DFT results

[BEEF-vdW] tetragonal Sc2Pt8As (P4/mmm, tetragonal), neutral Pt vacancy defect (Vac_Pt) (site 2 of 3), 33-atom cell: density of states within about 0.4 eV of the Fermi level = 0.384 states/eV per atom
[HSE06] hexagonal ScPt2Zn3 (P6/mmm, hexagonal), neutral Sc antisite on the Zn site (Sc_Zn), 36-atom cell: density of states within about 0.4 eV of the Fermi level = 0.396 states/eV per atom
[HSE06] AlB2-type MnB2 (P6/mmm), As substituting for Mn, 1 in 8 (remark: not the ground state): density of states within about 0.4 eV of the Fermi level = 0.246 states/eV per atom, spin polarisation near the Fermi level = 10.87 %, net spin moment of the cell = 26.77 μB, largest spin moment on one atom = 3.978 μB
[r²SCAN] triclinic Ru3Ag2Cu2 (P-1, triclinic): density of states within about 0.4 eV of the Fermi level = 0.876 states/eV per atom
[r²SCAN+D3(BJ)-ATM] cubic Mo6PtGa (Pm-3, cubic), neutral Ga vacancy defect (Vac_Ga), 32-atom cell: density of states within about 0.4 eV of the Fermi level = 0.763 states/eV per atom
[rVV10] La2Ag3Cu2 (C2/m), In substituting for Ag (11-fold site), 1 in 12: density of states within about 0.4 eV of the Fermi level = 0.616 states/eV per atom
[PBEsol] monoclinic Nb3W3Mo (Cm, monoclinic), Cr substitutional on W (Cr_W) (site 1 of 3), 1 in 12: density of states within about 0.4 eV of the Fermi level = 0.613 states/eV per atom
[HSE12s] trigonal CoNi2Ga6 (P-3m1, trigonal), Li substitutional on Ni (Li_Ni), 1 in 8: density of states within about 0.4 eV of the Fermi level = 0.375 states/eV per atom
[r²SCAN+rVV10] orthorhombic MoNiB2 (Pnma, orthorhombic): density of states within about 0.4 eV of the Fermi level = 0.268 states/eV per atom
[r²SCAN+SOC] Sc3PtC (Imma): density of states within about 0.4 eV of the Fermi level = 0.734 states/eV per atom
[HISS] monoclinic Pd5In6 (C2/m, monoclinic): density of states within about 0.4 eV of the Fermi level = 0.265 states/eV per atom
[PBEsol] Nb3VGa2C2 (P3m1), Ge substituting for Ga (next to 6 Ga, 3 Nb and 3 V), 1 in 8: density of states within about 0.4 eV of the Fermi level = 0.460 states/eV per atom
[r²SCAN] La5GeSe4 (I4/m), neutral Se interstitial, 30-atom cell: density of states within about 0.4 eV of the Fermi level = 0.423 states/eV per atom
[GFN1-xTB (tight binding)] SnSi4CGe4 (I-4m2), B substituting for C, 1 in 5: density of states within about 0.4 eV of the Fermi level = 0.168 states/eV per atom
[PBEsol] tetragonal ScPt5P (P4/mmm, tetragonal), neutral Pt antisite on the Sc site (Pt_Sc), 28-atom cell: density of states within about 0.4 eV of the Fermi level = 0.443 states/eV per atom
[HSE06] tetragonal MnSn2 (I4/mcm, tetragonal): density of states within about 0.4 eV of the Fermi level = 0.423 states/eV per atom, spin polarisation near the Fermi level = -21.19 %, largest spin moment on one atom = 4.105 μB [experiment: ordered moment = 2.36 μB (CuAl2 (C16) type, for Mn, 77 K, neutron diffraction)]
[r²SCAN+SOC] hexagonal MgB2, Bi substitutional on Mg (Bi_Mg), 4.17% Bi: density of states within about 0.4 eV of the Fermi level = 0.212 states/eV per atom
[EV93] ZrMnRh2 (Fm-3m): density of states within about 0.4 eV of the Fermi level = 0.441 states/eV per atom, spin polarisation near the Fermi level = -18.63 %, largest spin moment on one atom = 3.933 μB
[rev-vdW-DF2] rhombohedral Ti2CoCuAl4 (R-3m, rhombohedral), neutral Cu antisite on the Ti site (Cu_Ti), 32-atom cell: density of states within about 0.4 eV of the Fermi level = 0.700 states/eV per atom
[HSE06] orthorhombic LaZnAl (Imm2, orthorhombic), neutral La vacancy defect (Vac_La) (site 2 of 2), 24-atom cell (remark: doubtful: the average over energy may be far from the value at the Fermi level itself, and can even change the other way): density of states within about 0.4 eV of the Fermi level = 0.420 states/eV per atom
[r²SCAN] HfNi2Si2 (I4/mmm), Au substituting for Hf, 1 in 5: density of states within about 0.4 eV of the Fermi level = 0.500 states/eV per atom
[LDA] monoclinic Pt2Cu3Al4 (P2/m, monoclinic): density of states within about 0.4 eV of the Fermi level = 0.355 states/eV per atom
[optPBE-vdW] tetragonal Co2PtPdSi2 (P4mm, tetragonal), neutral Pd antisite on the Si site (Pd_Si) (next to 4 Co, 4 Pd and 1 Pt), 24-atom cell: density of states within about 0.4 eV of the Fermi level = 0.917 states/eV per atom, spin polarisation near the Fermi level = -21.93 %, net spin moment of the cell = 4.356 μB, largest spin moment on one atom = 0.855 μB
[PBEsol] orthorhombic MgZr3N (Pmmm, orthorhombic), neutral Zr vacancy defect (Vac_Zr) (site 2 of 2), 30-atom cell: density of states within about 0.4 eV of the Fermi level = 0.692 states/eV per atom
[r²SCAN+rVV10] tetragonal NiCu2Al3 (P4/mmm, tetragonal), Au substitutional on Cu (Au_Cu), 1 in 8: density of states within about 0.4 eV of the Fermi level = 0.219 states/eV per atom
[PBEsol] hexagonal HfRh3Ge2 (P6_3/mmc, hexagonal), neutral Rh vacancy defect (Vac_Rh) (14-fold site), 36-atom cell: density of states within about 0.4 eV of the Fermi level = 0.413 states/eV per atom
[HSE06] Zr2VS4Te2, P substitutional on Te (P_Te) (next to 2 V and 1 Zr) in a sheet, 1 in 6: density of states within about 0.4 eV of the Fermi level = 0.079 states/eV per atom, spin polarisation near the Fermi level = 20.33 %, net spin moment of the cell = 2.792 μB, largest spin moment on one atom = 1.351 μB
[HSE06] ErFe2Si2 (I4/mmm), neutral Er vacancy, 25-atom cell: density of states within about 0.4 eV of the Fermi level = 0.299 states/eV per atom, spin polarisation near the Fermi level = -10.01 %, net spin moment of the cell = 22.81 μB, largest spin moment on one atom = 2.975 μB
[AM05] monoclinic ZrTi3V2Si6 (Pm, monoclinic), neutral N in an interstitial position (N_i), 24-atom cell: density of states within about 0.4 eV of the Fermi level = 0.638 states/eV per atom
[MS1] tetragonal MoCo2Ni (I4/mmm, tetragonal), neutral Mo vacancy defect (Vac_Mo), 32-atom cell: density of states within about 0.4 eV of the Fermi level = 0.842 states/eV per atom, spin polarisation near the Fermi level = -22.62 %, net spin moment of the cell = 16.12 μB, largest spin moment on one atom = 1.461 μB
[BEEF-vdW] triclinic Y6Si2SbTe3 (P-1, triclinic), neutral Te vacancy defect (Vac_Te) (site 2 of 2), 36-atom cell: density of states within about 0.4 eV of the Fermi level = 0.338 states/eV per atom
[r²SCAN+rVV10+SOC] rhombohedral Pt2S3 (R-3m, rhombohedral), Cu substitutional on Pt (Cu_Pt) (3-fold site), 1 in 12: density of states within about 0.4 eV of the Fermi level = 0.240 states/eV per atom